At the MACE-MPA-0 (machine-learned potential) level, the (010) surface of InGa2P3 (space group Imm2) (film 5.9 angstroms in thickness) shows a surface energy of 0.7 J/m². According to r2SCAN, the (11-20) surface of PbGe3 (space group P3m1) (film 10.5 angstroms in thickness) (remark: doubtful: it includes the strain energy of another functional's geometry) has a surface energy of 0.7 J/m². At the LAK level, the (001) surface of Sc2AlN3 (space group Immm) (9.2 Å film) (remark: doubtful: it includes the strain energy of another functional's geometry) shows a surface energy of 2.8 J/m². At the PET-OMAD-S (machine-learned potential) level, the (11-20) surface of Ga3AlAs3Sb (space group P3m1) (8.3 Å film) shows a surface energy of 0.5 J/m². According to LDA, the (10-10) surface of wurtzite ZnO (space group P63mc) (5.7 Å film) has a surface energy of 1.1 J/m². At the PET-OMat-S+D3(BJ) (machine-learned potential) level, the (001) surface of Ag2CO3 (space group P21/m) (15.0 Å film) shows a surface energy of 0.7 J/m². At the PBEsol level, the (010) surface of Cs2AuCuO2 (space group C2/m) (film 5.8 angstroms in thickness) shows a surface energy of 0.2 J/m². According to PET-OMat-S (machine-learned potential), the (010) surface of Pt2GeSi (space group Pmc21) (12.0 Å film) has a surface energy of 1.5 J/m². According to PET-MAD-S 1.6 (machine-learned potential), the (11-20) surface of SnGe4STe4 (space group R3m) (6.3 Å film) has a surface energy of 0.4 J/m². According to WC, the (111) surface of Cu3Au-type AuAg3 (film 9.6 angstroms in thickness) (remark: doubtful: it includes the strain energy of another functional's geometry) has a surface energy of 1.0 J/m². According to PBEsol, the (010) surface of Cd2SnO4 (space group Pbam) (14.9 Å film) has a surface energy of 1.0 J/m². According to optB88-vdW, the (10-10) surface of InVC2 (space group P63mc) (film 11.8 angstroms in thickness) (remark: doubtful: it includes the strain energy of another functional's geometry) has a surface energy of 1.7 J/m². According to SevenNet-0 (machine-learned potential), the (110) surface of cubic K2SiF6 (film 8.8 angstroms in thickness) has a surface energy of 0.2 J/m². At the PBEsol level, the (110) surface of TaNb3 (space group Fm-3m) (film 11.6 angstroms in thickness) shows a surface energy of 2.4 J/m². At the EAM (force field) level, the (110) surface of WPt (space group P4/mmm) (film 11.6 angstroms in thickness) shows a surface energy of 2.4 J/m². At the PBEsol level, the (100) surface of ScInO3 (space group C2/m) (film 17.3 angstroms in thickness) (remark: doubtful: it includes the strain energy of another functional's geometry) shows a surface energy of 1.1 J/m². According to PBE, the (110) surface of ScTaGe4 (space group F222) (6.7 Å film) has a surface energy of 1.2 J/m². According to MACE-MPA-0 (machine-learned potential), the (11-20) surface of rhombohedral GeSe (space group R3m) (11.7 Å film) has a surface energy of 0.2 J/m². According to LDA, the (100) surface of Pb4SnSe5 (space group I4/mmm) (film 6.4 angstroms in thickness) has a surface energy of 0.6 J/m². At the vdW-DF-C09 level, the (100) surface of Ga3P2As (space group I-4m2) (film 7.8 angstroms in thickness) (remark: doubtful: it includes the strain energy of another functional's geometry) shows a surface energy of 0.9 J/m². Measurements on Nb (Im-3m) find a mean surface energy of 2.1 J/m² (high temperature, near melting point). At the r2SCAN level, the (001) surface of Nb (space group Im-3m) (11.6 Å film) (remark: doubtful: it includes the strain energy of another functional's geometry) shows a surface energy of 2.5 J/m². According to MACE-MPA-0 (machine-learned potential), the (11-20) surface of PdCoO2 delafossite (film 4.2 angstroms in thickness) has a surface energy of 0.8 J/m². According to PET-OMat-S (machine-learned potential), the (11-20) surface of InAlP2 (space group P3m1) (10.0 Å film) has a surface energy of 0.6 J/m². At the MACE-MPA-0 (machine-learned potential) level, the (100) surface of ScAlO3 (space group C2/m) (6.2 Å film) shows a surface energy of 0.5 J/m². According to PBEsol, the (110) surface of ZrPtSi (space group F-43m) (8.6 Å film) has a surface energy of 2.2 J/m². At the PET-OMAD-S (machine-learned potential) level, the (11-20) surface of gray antimony (Sb) (film 6.6 angstroms in thickness) shows a surface energy of 0.6 J/m². According to PBEsol, the (001) surface of RbBiO2 (space group C2/c) (film 7.6 angstroms in thickness) (remark: doubtful: it includes the strain energy of another functional's geometry) has a surface energy of 0.4 J/m². According to EAM (force field), the (101) surface of gamma-TiCu (space group P4/nmm) (16.6 Å film) has a surface energy of 1.7 J/m². At the TPSS level, the (11-20) surface of In3GaAlAs5 (space group R3m) (film 6.3 angstroms in thickness) (remark: doubtful: it includes the strain energy of another functional's geometry) shows a surface energy of 0.5 J/m². According to LDA, the (110) surface of MoB (space group I41/amd) (film 5.5 angstroms in thickness) has a surface energy of 3.4 J/m². At the LDA level, the (001) surface of Pt2Mo-type VNi2 (space group Immm) (film 3.7 angstroms in thickness) shows a surface energy of 3.3 J/m². At the SevenNet-l3i5 (machine-learned potential) level, the (10-10) surface of KAgBr2 (space group P-3m1) (11.0 Å film) shows a surface energy of 0.1 J/m².